Crystal	Space group	Theory	Remark	Result	experimental value
PtCu2Al	F-43m	EAM (force field)	-	elastic constant C11 135.2 GPa; elastic constant C12 136.6 GPa; elastic constant C44 71.72 GPa	-
TaRhCuGa	F4̄3m	DFT-PBEsol	doubtful: the cell is unstable against strain in DFT	elastic constant C11 197.5 GPa; elastic constant C12 217.2 GPa; elastic constant C44 79.37 GPa	-
RbK₄CuSb₂	R3̄m	SevenNet-l3i5 (machine-learned potential)	-	elastic constant C11 23.05 GPa; elastic constant C12 8.69 GPa; elastic constant C13 2.45 GPa; elastic constant C33 22.92 GPa; elastic constant C44 -36.96 GPa	-
TiTa₄NbGe₃	R3	PET-OMat-S (machine-learned potential)	doubtful: the cell is unstable against strain in DFT	elastic constant C11 187.1 GPa; elastic constant C12 105.9 GPa; elastic constant C13 121.4 GPa; elastic constant C33 233.2 GPa; elastic constant C44 56.79 GPa	-
Cu₅GaAl₂	I4/mmm	PET-OMAD-S (machine-learned potential)	-	elastic constant C11 195.3 GPa; elastic constant C12 50.00 GPa; elastic constant C13 115.3 GPa; elastic constant C33 165.3 GPa; elastic constant C44 82.42 GPa	-
Cs₂LaAgI₆	P3̄m1	DFT-PBEsol	-	elastic constant C11 22.16 GPa; elastic constant C12 9.08 GPa; elastic constant C13 6.28 GPa; elastic constant C33 24.57 GPa; elastic constant C44 -0.47 GPa	-
RbNaHgF6	P312	DFT-PBEsol	doubtful: the cell is unstable against strain in DFT	elastic constant C11 15.86 GPa; elastic constant C12 36.09 GPa; elastic constant C13 14.68 GPa; elastic constant C33 22.11 GPa; elastic constant C44 10.31 GPa	-
LuMoN₃	R3c	SevenNet-0 (machine-learned potential)	-	elastic constant C11 102.5 GPa; elastic constant C12 157.3 GPa; elastic constant C13 45.58 GPa; elastic constant C33 104.1 GPa; elastic constant C44 -886.5 GPa; highest Γ-point phonon frequency of the simulation cell 716.3 cm-1	-
LaScIn	P4/nmm	PET-OMAD-S (machine-learned potential)	-	elastic constant C11 66.89 GPa; elastic constant C12 40.31 GPa; elastic constant C13 39.28 GPa; elastic constant C33 72.62 GPa; elastic constant C44 -10.70 GPa	-
Mg₂LaZn₄	I4/mmm	SevenNet-l3i5 (machine-learned potential)	-	elastic constant C11 84.90 GPa; elastic constant C12 49.21 GPa; elastic constant C13 32.64 GPa; elastic constant C33 86.31 GPa; elastic constant C44 -14.49 GPa	-
RbCl₃	R3̄m	PBEsol+D3	-	elastic constant C11 12.13 GPa; elastic constant C12 9.55 GPa; elastic constant C13 8.38 GPa; elastic constant C33 13.89 GPa; elastic constant C44 -1.63 GPa	-
RbMnBr₃	P6₃/mmc	DFT-PBEsol	not the ground state	elastic constant C11 29.15 GPa; elastic constant C12 10.60 GPa; elastic constant C13 6.32 GPa; elastic constant C33 38.28 GPa; elastic constant C44 -1.62 GPa; largest local magnetic moment (spin contribution) 4.451 μ_B	ordered moment = 3.6 μB (CsNiCl3 type, for Mn, extrapolated to 0 K, neutron diffraction)